Calculations on the Pt(CH3)2(CO)2 + N2H4 → Pt(NH2NH)(CH3)(CO)2 + CH4 protolysis transition state in the gas phase (reaction path with 2S+1 = 1) with ωB97X-D3(BJ) yield a breaking Pt–C bond length of 2.60 Å, a Mayer bond order of the scissile platinum–carbon bond of 0.40, a breaking H–N bond length of 1.22 Å, a Mayer bond order of the scissile hydrogen–nitrogen bond of 0.45, a Pt···N separation in the nascent bond of 2.15 Å and a MBO(Pt···N) for the bond being formed of 0.45.
Calculations on an intermediate of the gas-phase ligand exchange PtH2(CH3)Cp + AlH3 → PtH3Cp + AlH2(CH3) (spin multiplicity 1, containing both the breaking and the forming bonds) with ωB97X-D3(BJ) yield a Pt-C bond length (bond that breaks during the reaction) of 2.32 Å, a Mayer bond index of the Pt-C bond that the reaction cleaves of 0.34, an Al-H bond length (bond that breaks during the reaction) of 1.88 Å, a Mayer bond index of the Al-H bond that the reaction cleaves of 0.28, a Pt–H separation for the bond created by the reaction of 1.63 Å and a Mayer bond order of the new Pt–H bond made by the reaction of 0.58.